Simulation summary

| compound | space group | theory | result |
|---|---|---|---|
| BaCu | P6₃/mmc, No. 194 | r2SCAN+rVV10 | unscreened plasma energy of the conduction electrons 2.88 eV; minimum unscreened ħω_p over polarizations 2.70 eV; ħω of the lowest plasmon 6.85 eV; plasmonic FOM (−Re ε/Im ε) at 633 nm 1.1; solar absorptance of an opaque sample 41 %; daylight transmission at 10 nm thickness 50 % |
| Sc₃MgN | Pm3̄m, No. 221 | r²SCAN | unscreened plasma energy of the conduction electrons 1.17 eV; ħω of the lowest plasmon 12.59 eV; solar absorptance of an opaque sample 54 %; daylight transmission at 10 nm thickness 33 %; mean interband ε″ (800–2500 nm) 20 |
| CoPd₂Ag | P4/mmm, No. 123 | r²SCAN | unscreened plasma energy of the conduction electrons 4.85 eV; minimum unscreened ħω_p over polarizations 3.33 eV; plasmonic FOM (−Re ε/Im ε) at 633 nm 0.73; solar absorptance of an opaque sample 30 %; daylight transmission at 10 nm thickness 24 %; width of the hyperbolic region 0.00 eV |
| LaRh₆Sn₄ | P6̄m2, No. 187 | r²SCAN | unscreened plasma energy of the conduction electrons 3.17 eV; minimum unscreened ħω_p over polarizations 3.11 eV; ħω of the lowest plasmon 14.42 eV; solar absorptance of an opaque sample 44 %; daylight transmission at 10 nm thickness 24 %; width of the hyperbolic region 0.00 eV |
| YNiGe₃ | I4mm, No. 107 | r²SCAN | unscreened plasma energy of the conduction electrons 4.75 eV; minimum unscreened ħω_p over polarizations 2.64 eV; ħω of the lowest plasmon 16.11 eV; plasmonic FOM (−Re ε/Im ε) at 633 nm 0.14; solar absorptance of an opaque sample 37 %; daylight transmission at 10 nm thickness 16 % |
| Zr6Pt7Al16 | Fm-3m | r²SCAN | unscreened plasma energy of the conduction electrons 2.73 eV; solar absorptance of an opaque sample 49 %; daylight transmission at 10 nm thickness 21 %; mean interband ε″ (800–2500 nm) 22 |
| TaCu2Zn | P4mm | r²SCAN | unscreened plasma energy of the conduction electrons 6.22 eV; minimum unscreened ħω_p over polarizations 5.85 eV; ħω of the lowest plasmon 15.42 eV; plasmonic FOM (−Re ε/Im ε) at 633 nm 0.57; solar absorptance of an opaque sample 36 %; daylight transmission at 10 nm thickness 40 % |
| Ti₂CoB₂ | P4/mbm, No. 127 | r²SCAN | unscreened plasma energy of the conduction electrons 2.99 eV; ħω of the lowest plasmon 21.22 eV; solar absorptance of an opaque sample 48 %; daylight transmission at 10 nm thickness 20 %; width of the hyperbolic region 0.00 eV; mean interband ε″ (800–2500 nm) 27 |
| Fe₃Ni | P4/mmm, No. 123 | r²SCAN | unscreened plasma energy of the conduction electrons 6.67 eV; minimum unscreened ħω_p over polarizations 6.08 eV; ħω of the lowest plasmon 12.09 eV; plasmonic FOM (−Re ε/Im ε) at 633 nm 0.08; solar absorptance of an opaque sample 36 %; daylight transmission at 10 nm thickness 19 % |
| La₃AlSe₂ | Immm, No. 71 | r2SCAN+rVV10 | unscreened plasma energy of the conduction electrons 2.34 eV; minimum unscreened ħω_p over polarizations 2.08 eV; ħω of the lowest plasmon 11.46 eV; plasmonic FOM (−Re ε/Im ε) at 633 nm 0.07; solar absorptance of an opaque sample 55 %; daylight transmission at 10 nm thickness 51 % |
| ScCuZn4 | Pmma | r²SCAN | unscreened plasma energy of the conduction electrons 4.87 eV; minimum unscreened ħω_p over polarizations 3.69 eV; ħω of the lowest plasmon 12.84 eV; plasmonic FOM (−Re ε/Im ε) at 633 nm 0.17; solar absorptance of an opaque sample 37 %; daylight transmission at 10 nm thickness 21 % |
| Sr₂Ni₃PdAs₄ | P4̄m2, No. 115 | r²SCAN | unscreened plasma energy of the conduction electrons 3.77 eV; minimum unscreened ħω_p over polarizations 2.76 eV; ħω of the lowest plasmon 15.33 eV; plasmonic FOM (−Re ε/Im ε) at 633 nm 0.68; solar absorptance of an opaque sample 42 %; daylight transmission at 10 nm thickness 49 % |
| BaYAu₂Sb₂ | P3̄m1, No. 164 | r2SCAN+rVV10 | unscreened plasma energy of the conduction electrons 2.41 eV; minimum unscreened ħω_p over polarizations 1.02 eV; ħω of the lowest plasmon 11.67 eV; solar absorptance of an opaque sample 55 %; daylight transmission at 10 nm thickness 24 %; width of the hyperbolic region 0.00 eV |
| WCr₃ | P4/mmm, No. 123 | r²SCAN | unscreened plasma energy of the conduction electrons 3.89 eV; minimum unscreened ħω_p over polarizations 3.79 eV; ħω of the lowest plasmon 17.21 eV; solar absorptance of an opaque sample 44 %; daylight transmission at 10 nm thickness 12 %; width of the hyperbolic region 0.00 eV |
| Sc₃Ge₂ | R3̄, No. 148 | r²SCAN | unscreened plasma energy of the conduction electrons 1.38 eV; minimum unscreened ħω_p over polarizations 1.08 eV; ħω of the lowest plasmon 15.67 eV; solar absorptance of an opaque sample 51 %; daylight transmission at 10 nm thickness 30 %; width of the hyperbolic region 0.00 eV |
| SrBi₂Sb | P4/mmm, No. 123 | r2SCAN+rVV10 | unscreened plasma energy of the conduction electrons 6.82 eV; minimum unscreened ħω_p over polarizations 6.65 eV; ħω of the lowest plasmon 13.36 eV; plasmonic FOM (−Re ε/Im ε) at 633 nm 1.3; solar absorptance of an opaque sample 22 %; daylight transmission at 10 nm thickness 24 % |
| Zr₆In₂Al | P6̄2m, No. 189 | r²SCAN | unscreened plasma energy of the conduction electrons 3.57 eV; minimum unscreened ħω_p over polarizations 1.68 eV; ħω of the lowest plasmon 15.10 eV; plasmonic FOM (−Re ε/Im ε) at 633 nm 0.19; solar absorptance of an opaque sample 45 %; daylight transmission at 10 nm thickness 35 % |
| Y₄ScAg | P4/mmm, No. 123 | r²SCAN | unscreened plasma energy of the conduction electrons 2.88 eV; minimum unscreened ħω_p over polarizations 1.43 eV; ħω of the lowest plasmon 12.05 eV; plasmonic FOM (−Re ε/Im ε) at 633 nm 0.02; solar absorptance of an opaque sample 47 %; daylight transmission at 10 nm thickness 32 % |
| Ca2RhIn3 | P63/mmc | r²SCAN | unscreened plasma energy of the conduction electrons 3.79 eV; minimum unscreened ħω_p over polarizations 3.41 eV; ħω of the lowest plasmon 12.04 eV; plasmonic FOM (−Re ε/Im ε) at 633 nm 0.28; solar absorptance of an opaque sample 41 %; daylight transmission at 10 nm thickness 25 % |
| SrNi₂Sn | Pmma, No. 51 | r²SCAN | unscreened plasma energy of the conduction electrons 3.48 eV; minimum unscreened ħω_p over polarizations 3.26 eV; ħω of the lowest plasmon 12.36 eV; plasmonic FOM (−Re ε/Im ε) at 633 nm 0.36; solar absorptance of an opaque sample 39 %; daylight transmission at 10 nm thickness 36 % |
| Sc₃S₄ | Cmmm, No. 65 | r²SCAN | unscreened plasma energy of the conduction electrons 3.66 eV; minimum unscreened ħω_p over polarizations 3.29 eV; ħω of the lowest plasmon 1.39 eV; onset of interband transitions 2.65 eV; width of the transparency window above the plasmon 1.26 eV; solar absorptance of an opaque sample 66 % |
| Dy2Ir3Ge5 | Ibam | r²SCAN | unscreened plasma energy of the conduction electrons 2.58 eV; minimum unscreened ħω_p over polarizations 2.50 eV; ħω of the lowest plasmon 18.21 eV; solar absorptance of an opaque sample 52 %; daylight transmission at 10 nm thickness 32 %; width of the hyperbolic region 0.00 eV |
| Ni2Pd4As3 | Amm2 | r²SCAN | unscreened plasma energy of the conduction electrons 3.97 eV; minimum unscreened ħω_p over polarizations 3.77 eV; ħω of the lowest plasmon 16.79 eV; plasmonic FOM (−Re ε/Im ε) at 633 nm 0.13; solar absorptance of an opaque sample 43 %; daylight transmission at 10 nm thickness 27 % |
| LaNiRhSbP | P4/nmm, No. 129 | r²SCAN | unscreened plasma energy of the conduction electrons 2.30 eV; minimum unscreened ħω_p over polarizations 1.93 eV; ħω of the lowest plasmon 16.41 eV; solar absorptance of an opaque sample 47 %; daylight transmission at 10 nm thickness 26 %; width of the hyperbolic region 0.00 eV |
| Sr2PtAuP2 | P-6m2 | r²SCAN | unscreened plasma energy of the conduction electrons 3.90 eV; minimum unscreened ħω_p over polarizations 0.30 eV; ħω of the lowest plasmon 13.87 eV; solar absorptance of an opaque sample 56 %; daylight transmission at 10 nm thickness 45 %; width of the hyperbolic region 0.43 eV |
| Ru₂AlAs | P4/mmm, No. 123 | r²SCAN | unscreened plasma energy of the conduction electrons 5.66 eV; minimum unscreened ħω_p over polarizations 5.56 eV; ħω of the lowest plasmon 23.02 eV; solar absorptance of an opaque sample 45 %; daylight transmission at 10 nm thickness 20 %; width of the hyperbolic region 0.00 eV |
| Mg₂Pd₆B | P4/mmm, No. 123 | r²SCAN | unscreened plasma energy of the conduction electrons 4.32 eV; minimum unscreened ħω_p over polarizations 3.91 eV; plasmonic FOM (−Re ε/Im ε) at 633 nm 0.42; solar absorptance of an opaque sample 37 %; daylight transmission at 10 nm thickness 24 %; width of the hyperbolic region 0.00 eV |
| Ti₂NiRu | P4/mmm, No. 123 | r²SCAN | unscreened plasma energy of the conduction electrons 3.55 eV; minimum unscreened ħω_p over polarizations 3.15 eV; ħω of the lowest plasmon 14.35 eV; solar absorptance of an opaque sample 45 %; daylight transmission at 10 nm thickness 20 %; width of the hyperbolic region 0.00 eV |
| ZrTi5N4 | C2/m | r²SCAN | unscreened plasma energy of the conduction electrons 3.22 eV; minimum unscreened ħω_p over polarizations 2.64 eV; ħω of the lowest plasmon 15.03 eV; plasmonic FOM (−Re ε/Im ε) at 633 nm 0.14; solar absorptance of an opaque sample 42 %; daylight transmission at 10 nm thickness 25 % |
| Sc₈C₃OSe₃ | R3̄m, No. 166 | r²SCAN | unscreened plasma energy of the conduction electrons 2.59 eV; minimum unscreened ħω_p over polarizations 1.73 eV; ħω of the lowest plasmon 18.02 eV; solar absorptance of an opaque sample 64 %; daylight transmission at 10 nm thickness 43 %; width of the hyperbolic region 0.00 eV |
| TiNi₆Al₅ | Immm, No. 71 | r²SCAN | unscreened plasma energy of the conduction electrons 4.22 eV; minimum unscreened ħω_p over polarizations 3.44 eV; ħω of the lowest plasmon 17.36 eV; plasmonic FOM (−Re ε/Im ε) at 633 nm 0.03; solar absorptance of an opaque sample 43 %; daylight transmission at 10 nm thickness 30 % |
| VNi7 | Fm-3m | r²SCAN | unscreened plasma energy of the conduction electrons 3.46 eV; ħω of the lowest plasmon 10.75 eV; plasmonic FOM (−Re ε/Im ε) at 633 nm 0.62; solar absorptance of an opaque sample 29 %; daylight transmission at 10 nm thickness 14 %; mean interband ε″ (800–2500 nm) 79 |